Calculated properties

With HISS, we obtain for Ti substituting for Nb (Ti_Nb) in 1T-NbTe₂ in P3̄m1 (1-in-9 replacement) a density of states within about 0.4 eV of the Fermi level of 0.447 states/eV per atom. With DFT (PBEsol), we obtain for neutral Co on the Ge site (Co_Ge) (site 3 of 3) in rhombohedral Co₈Ge₅Si₃ in R3 (32-atom host supercell) a density of states within about 0.4 eV of the Fermi level of 0.687 states/eV per atom, a spin polarisation near the Fermi level of -24.34 %, a net spin moment of the cell of 4.799 μB and a largest spin moment on one atom of 1.754 μB. Calculations on Ni2Au2In in C2/c with mBEEF yield a density of states within about 0.4 eV of the Fermi level of 0.645 states/eV per atom. With r2SCAN+D3(BJ)-ATM, we obtain for Heusler ZrAu2In in Fm-3m a density of states within about 0.4 eV of the Fermi level of 0.328 states/eV per atom. With DFT-LDA, we obtain for Ta substituting for Zr (next to 6 S) in Zr3S3Se2Te in P3m1 (1 in 12) a density of states within about 0.4 eV of the Fermi level of 0.322 states/eV per atom. Calculations on tetragonal Bi₂Cs₂Lu₂S in I4/mmm with r2SCAN-L yield a density of states within about 0.4 eV of the Fermi level of 0.263 states/eV per atom. With EV93, we obtain for a neutral Se vacancy (site 2 of 5) in HfPt3Se5Te3 in P3m1 (36-atom cell) a density of states within about 0.4 eV of the Fermi level of 0.331 states/eV per atom. Calculations on Fe substituting for Ni (Fe_Ni) in monoclinic Al₄Cu₂NiRh in C2 (1-in-4 replacement) with DFT (PBEsol) yield a density of states within about 0.4 eV of the Fermi level of 0.347 states/eV per atom, a spin polarisation near the Fermi level of -0.14 %, a net spin moment of the cell of 0.502 μB and a largest spin moment on one atom of 0.564 μB. With HSE06 hybrid DFT, we obtain for Ba6PtSb2 in P31m a density of states within about 0.4 eV of the Fermi level of 0.752 states/eV per atom. With r2SCAN meta-GGA, we obtain for a neutral Mn-on-Si antisite (site 3 of 3) in Mn11Si5 in Pm-3m (32-atom cell) (remark: doubtful) a density of states within about 0.4 eV of the Fermi level of 0.579 states/eV per atom, a spin polarisation near the Fermi level of 95.68 %, a net spin moment of the cell of 5 μB and a largest spin moment on one atom of 3.171 μB. Calculations on monoclinic AlCo₂Nb₂ in C2/m with DFT (PBEsol) yield a density of states within about 0.4 eV of the Fermi level of 1.009 states/eV per atom. Calculations on Sn substituting for Pt in Cr3PtN in Pm-3m (25% Sn) with DFT (PBEsol) (remark: not the ground state; doubtful) yield a density of states within about 0.4 eV of the Fermi level of 1.033 states/eV per atom. Calculations on Sn substituting for Pd (Sn_Pd) in L12 Cu₃Pd in Pm3̄m (1-in-8 replacement) with MS-B86bl yield a density of states within about 0.4 eV of the Fermi level of 0.297 states/eV per atom. Calculations on orthorhombic GeTi₅ in Cmmm with r2SCAN+D3(BJ)-ATM+SOC yield a density of states within about 0.4 eV of the Fermi level of 1.122 states/eV per atom. With DFT (PBEsol), we obtain for a neutral Ag vacancy (V_Ag) (6-fold site) in triclinic Ag₄Al₇Ca₃ in P1̄ (28-atom host supercell) a density of states within about 0.4 eV of the Fermi level of 0.404 states/eV per atom. With HISS, we obtain for trigonal Co₄CuNi in P3m1 (remark: doubtful: the run may have ended in a false, metastable or unconverged electronic or spin state) a density of states within about 0.4 eV of the Fermi level of 0.234 states/eV per atom, a spin polarisation near the Fermi level of -6.52 % and a largest spin moment on one atom of 2.174 μB. With HSE06 hybrid DFT, we obtain for W substituting for Ta (W_Ta) in rhombohedral O₆SrTa₃ in R3m (1-in-15 replacement) (remark: doubtful: the cell isn't fully relaxed) a density of states within about 0.4 eV of the Fermi level of 0.261 states/eV per atom. With OFR2, we obtain for Ga substituting for Sn in TiSnPt2Se8 in P3m1 (1 in 4) a density of states within about 0.4 eV of the Fermi level of 0.285 states/eV per atom. Calculations on LaIr2Ga2 in I4/mmm with r2SCAN-L yield a density of states within about 0.4 eV of the Fermi level of 0.459 states/eV per atom. With r2SCAN+D3(BJ), we obtain for Te substituting for P (Te_P) (3-fold site) in trigonal Ag₂P₄Sr₃Zn₂ in P3̄m1 (1-in-12 replacement) a density of states within about 0.4 eV of the Fermi level of 0.212 states/eV per atom. Calculations on Se substituting for S (Se_S) (site 2 of 2) in monoclinic Cu₂HgS₃SnTe in Cm (1-in-12 replacement) with BEEF-vdW yield a density of states within about 0.4 eV of the Fermi level of 0.144 states/eV per atom. Calculations on C substituting for P in BaGaP2O8 in P-3 (1 in 6) with DFT (PBEsol) yield a density of states within about 0.4 eV of the Fermi level of 0.662 states/eV per atom. With HSE03, we obtain for neutral Ag on the Al site (Ag_Al) (site 1 of 3) in tetragonal Ag₃Al₄Ba₂Zn in P4̄m2 (40-atom host supercell) a density of states within about 0.4 eV of the Fermi level of 0.541 states/eV per atom. With DFT (PBEsol), we obtain for monoclinic AlCu₄Ti₂W in P2₁/m a density of states within about 0.4 eV of the Fermi level of 0.668 states/eV per atom. With DFT (PBEsol), we obtain for Ti on a lattice site (Ti_Cr) (14-fold site) in delta-Cr (1-in-32 replacement) a density of states within about 0.4 eV of the Fermi level of 0.806 states/eV per atom. With HSE06 hybrid DFT, we obtain for neutral N at an interstitial site (Nᵢ) in monoclinic Ir₄SrZn₈ in C2/m (26-atom host supercell) a density of states within about 0.4 eV of the Fermi level of 0.287 states/eV per atom. With HSE12, we obtain for In substituting for Zn (In_Zn) (next to 4 Ta and 8 Zn) in tetragonal CuTaZn₂ in P4mm (1-in-16 replacement) a density of states within about 0.4 eV of the Fermi level of 0.278 states/eV per atom. With HLE17, we obtain for a neutral Mo vacancy (V_Mo) (site 3 of 4) in monoclinic CMo₄N₇Zr₄ in Pm (32-atom host supercell) a density of states within about 0.4 eV of the Fermi level of 0.397 states/eV per atom. With HSE12s, we obtain for Fe substituting for Mn (Fe_Mn) in tetragonal MnNi₄P₃Y₂ in P4̄m2 (1-in-4 replacement) a density of states within about 0.4 eV of the Fermi level of 0.291 states/eV per atom, a spin polarisation near the Fermi level of -3.28 %, a net spin moment of the cell of 21.58 μB and a largest spin moment on one atom of 4.287 μB. With DFT (PBEsol), we obtain for Pd substituting for Nb (Pd_Nb) in AlB2-type B₂Nb in P6/mmm (1-in-8 replacement) a density of states within about 0.4 eV of the Fermi level of 0.308 states/eV per atom. With mBEEF, we obtain for hexagonal Au₂Pd₃Sr in P6/mmm a density of states within about 0.4 eV of the Fermi level of 0.573 states/eV per atom. With r2SCAN meta-GGA, we obtain for Lu substituting for Ti (Lu_Ti) in tetragonal RhTi₂ in I4/mmm (1-in-18 replacement) a density of states within about 0.4 eV of the Fermi level of 0.651 states/eV per atom.